Computed values

SiH₂Cl on Si-terminated tetragonal WSi₂(112) in the presence of preadsorbed fluorine (12.1 × 10¹⁴ atoms/cm²), surface cell area 1.24 nm²
functional: rev-vdW-DF2
remark: this method missed its lab check on clean surfaces; the surface itself rearranges; the layer rearranges into a higher form than its reference, and a lower one may exist; the layer has a lower arrangement that the search missed; the search may have missed a lower arrangement of the layer; may include a further rebuilding of the surface
formation energy referenced to gas-phase SiH₄, HCl and H₂: -1.10 eV
shift in adsorption energy vs. the clean surface (positive if weaker): 0.60 eV

CC(O)CHC(CF₂)O on the Al/Cu-terminated η2-CuAl(001) surface, with a the longest and b the shortest cell axis
functional: rev-vdW-DF2
remark: this method missed its lab check
formation energy w.r.t. CH₄(g) + H₂O(g) + HF(g) + H₂(g): 6.68 eV